Calculated properties

Compound & Space group & System & Functional & Remark & Result \\
\hline
strontium hexafluorogermanate (SrGeF$_{6}$) & Fm$\bar{3}$m & (110) surface plane, slab thickness = 14.9 Å & r2SCAN+SOC & - & theoretical smallest valence-to-conduction band gap at the same k-point 5.731 eV \\
Sr$_{3}$Ir$_{4}$Sn$_{4}$ & I$\bar{4}$2m & neutral Sn-on-Ir antisite ($\mathrm{Sn_{Ir}}$), 33-atom supercell, referenced to the pure elements & HSE06 & doubtful: it includes the strain energy of another functional's geometry & defect formation energy 0.9 eV \\
Mg$_{4}$SnGeO$_{8}$ & Cm & - & HSE06 & - & volume 10 Å3/atom \\
Ge$_{7}$Si$_{5}$C$_{2}$ & R3m & - & MACE-MPA-0 (machine-learned potential) & - & enthalpy of formation 0.3 eV/atom \\
V2WRh & P4/mmm & (110) surface, 8.6 Å film & r2SCAN+SOC & - & E$_{vac}$ − E$_{F}$ 4.7 eV \\
TaCo$_{4}$Al$_{5}$ & P4/mmm & (101) surface plane, slab thickness = 8.3 Å & HSE06 & - & D(E) averaged from about 0.2 eV below to about 0.2 eV above E$_{F}$ 0.311 states/eV per atom \\
Pd$_{6}$Cu$_{2}$Ge & P$\bar{6}$2m & - & PBEsol & - & elastic tensor component C$_{33}$ 267.2 GPa; elastic tensor component C$_{44}$ 54.19 GPa; ν (Hill average) 0.379; longitudinal acoustic velocity (polycrystalline average) 4.752 km/s; speed of sound (shear waves, polycrystal) 2.100 km/s; θ$_{D}$ from the mean sound velocity 293.4 K \\
IrRhGe4 & I41/amd & - & r²SCAN & - & D(E) averaged from about 0.4 eV below to about 0.4 eV above E$_{F}$ 0.390 states/eV per atom \\
Pt$_{9}$Pd$_{2}$Zn & P4/mmm & neutral vacancy on the Pt sublattice ($\mathrm{V_{Pt}}$) (site 3 of 4), 48-atom supercell & HSE06 & - & D(E) averaged from about 0.4 eV below to about 0.4 eV above E$_{F}$ 0.883 states/eV per atom \\
P$_{2}$S$_{7}$ & P$\bar{1}$ & neutral vacancy on the S sublattice ($\mathrm{V_{S}}$) (site 1 of 7), 36-atom supercell & HSE06+D3 & - & mean radial displacement of the defect's first coordination shell (positive outward) -0.045 Å; maximum change in position of a host atom 0.490 Å \\
IrBi3O7 & Cmcm & Cl substituting for O (site 2 of 4), 1 in 28 & SevenNet-l3i5 (machine-learned potential) & - & substitutional energy 1.7 eV \\
Y$_{2}$PdGe & P2$_{1}$/m & (001) surface plane, slab thickness = 14.5 Å & LDA & - & D(E) averaged from about 0.2 eV below to about 0.2 eV above E$_{F}$ 0.431 states/eV per atom \\
Mg$_{2}$AgGaSe$_{4}$ & I$\bar{4}$2m & Au dopant on an Ag site ($\mathrm{Au_{Ag}}$), 1 out of 8 & HSE06 & - & theoretical largest gap near E$_{F}$ 2.299 eV; theoretical E$_{LUMO}$ − E$_{HOMO}$ 2.299 eV \\
CdHg$_{3}$Te$_{4}$ & R3m & - & HSE06 & - & theoretical E$_{LUMO}$ − E$_{HOMO}$ 0.194 eV \\
Ti$_{4}$CoAg$_{3}$ & P4/mmm & - & r²SCAN & - & D(E) averaged from about 0.4 eV below to about 0.4 eV above E$_{F}$ 0.921 states/eV per atom; spin polarization near the Fermi level 25.08 %; highest spin moment of any atom 1.332 μB \\
SnGeIn4Se8 & R3m & neutral Se vacancy (next to 3 In and 1 Sn), 28-atom cell & PBEsol & - & D(E) averaged from about 0.4 eV below to about 0.4 eV above E$_{F}$ 0.158 states/eV per atom \\
B2PSb & R3m & (11-20) surface, 8.6 Å film & r²SCAN & - & mean distance to the closest neighbouring atom 2.010 Å; separation of the film's two opposite outermost atomic planes 7.762 Å; minimum distance between any two atoms 1.895 Å \\
W$_{2}$MoSiC$_{4}$ & P3m1 & (11$\bar{2}$0) surface plane, slab thickness = 4.7 Å & HISS+SOC & doubtful: this k-mesh is coarse for a metal & conduction band minimum below the vacuum level 4.4 eV \\
RuPtO$_{4}$ & I4$_{1}$md & neutral vacancy on the Ru sublattice ($\mathrm{V_{Ru}}$), 24-atom supercell, referenced to the pure elements & LDA & doubtful: it includes the strain energy of another functional's geometry & defect formation energy 5.0 eV \\
LaGa3 & P63/mmc & neutral Ga vacancy, 24-atom cell, Ga-rich & vdW-DF3-opt2 & doubtful: it includes the strain energy of another functional's geometry & defect formation energy 1.4 eV \\
KNiIrCl$_{6}$ & P312 & neutral Cl self-interstitial ($\mathrm{Cl_{i}}$), 27-atom supercell, referenced to the pure elements & SevenNet-0 (machine-learned potential) & - & defect formation energy 0.8 eV \\
MgCu$_{4}$Bi & F$\bar{4}$3m & Sn dopant on a Bi site ($\mathrm{Sn_{Bi}}$), 1 out of 4 & PET-OMAD-S (machine-learned potential) & - & substitutional energy -0.6 eV \\
W$_{2}$Si & Fddd & - & PBEsol & - & enthalpy of formation -0.2 eV/atom \\
SbTe & P$\bar{3}$m1 & Co dopant on a Sb site ($\mathrm{Co_{Sb}}$) (site 1 of 3), 1 out of 18 & SOGGA & doubtful & total spin moment m$_{s}$ of the cell 0.228 μB; highest spin moment of any atom 0.167 μB \\
YZnGa$_{3}$ & I4mm & (100) surface plane, slab thickness = 10.4 Å & LDA & - & D(E) averaged from about 0.2 eV below to about 0.2 eV above E$_{F}$ 0.292 states/eV per atom \\
MgFe$_{2}$Pd$_{9}$ & P4/mmm & neutral vacancy on the Pd sublattice ($\mathrm{V_{Pd}}$) (site 1 of 4), 48-atom supercell & r²SCAN & - & mean radial displacement of the defect's first coordination shell (positive outward) -0.031 Å; maximum change in position of a host atom 0.070 Å \\
LaFeCoB$_{2}$ & I$\bar{4}$m2 & neutral vacancy on the La sublattice ($\mathrm{V_{La}}$), 25-atom supercell & r²SCAN & - & mean radial displacement of the defect's first coordination shell (positive outward) -0.007 Å; maximum change in position of a host atom 0.269 Å \\
Ge$_{2}$SiN$_{4}$ & I$\bar{4}$2d & Al dopant on a Ge site ($\mathrm{Al_{Ge}}$), 12.5% Al doping & PBEsol+D3(BJ) & - & total spin moment m$_{s}$ of the cell 1.001 μB; highest spin moment of any atom 0.035 μB \\
CrCo$_{5}$As & P4/mmm & neutral vacancy on the Cr sublattice ($\mathrm{V_{Cr}}$), 28-atom supercell & MS0 & doubtful: the cells may be in different spin or electronic states, so their differences needn't come from the stated change & D(E) averaged from about 0.4 eV below to about 0.4 eV above E$_{F}$ 0.736 states/eV per atom; spin polarization near the Fermi level -11.97 %; total spin moment m$_{s}$ of the cell 22.11 μB; highest spin moment of any atom 1.434 μB \\
W$_{2}$SeTe$_{3}$ & - & Mo dopant on a W site ($\mathrm{Mo_{W}}$) (next to 2 Se and 4 Te) in a sheet, 1 out of 12 & TM & doubtful & conduction band minimum below the vacuum level 3.9 eV \\
ordered Hf$_{0.5}$Ti$_{0.5}$CoCuAl & P$\bar{4}$m2, tetragonal & point defect v$_\text{Al}^{×}$ (8-fold site), 32-atom cell, from the pure elements & HSE06 & doubtful: it includes the strain energy of another functional's geometry & defect formation energy 3.5 eV \\
Nb7Au & P4/mmm & - & r2SCAN+rVV10 & - & D(E) averaged from about 0.4 eV below to about 0.4 eV above E$_{F}$ 0.838 states/eV per atom \\